Computed values

Crystal  Space group  Case  Theory  Remark  Result
HfZr<sub>2</sub>Zn<sub>3</sub>(101)  P4/mmm  12.4 Å film  r²SCAN+rVV10  -  electron work function 3.98 eV
InGa<sub>2</sub>AlAs<sub>4</sub>  Pmm2  neutral As vacancy (next to 2 Al and 2 In), 32-atom cell  HSE06  doubtful  total magnetization of the cell 0.500 Bohr magnetons; highest spin moment of any atom 0.066 Bohr magnetons
CuAsTe<sub>3</sub>(110)  Cmc2<sub>1</sub>  12.4 Å film  LDA  doubtful: it includes the strain energy of another functional's geometry  specific surface energy 0.31 J m⁻²
Ta<sub>4</sub>GeSi  P4/mcc  -  PBEsol  -  density of states N(E) averaged over approximately E<sub>F</sub> ± 0.4 eV 0.594 states/eV per atom; VRH shear modulus G 107.1 GPa; Hill Young's modulus E<sub>H</sub> 276.6 GPa; elastic stiffness constant C<sub>11</sub> 335.5 GPa; elastic stiffness constant C<sub>12</sub> 169.4 GPa; elastic stiffness constant C<sub>13</sub> 164.9 GPa